compound	space group	theory	mean atomic volume [Å³/atom]
Ta₂V	I4/mmm, No. 139	DFT (PBEsol)	16
HfNi4	I4/m	HISS	12